Computed values

| Formula | Space group | Method | Sr-4d N(EF) per eV per Sr atom | Ga-4s N(EF) per eV per Ga atom | Ga-4p N(EF) per eV per Ga atom | Al-3p N(EF) per eV per Al atom |
|---|---|---|---|---|---|---|
| ordered SrGa1.5Al2.5 | P-4m2, No. 115 | r2SCAN | 0.18 | 0.052 | 0.19 | 0.17 |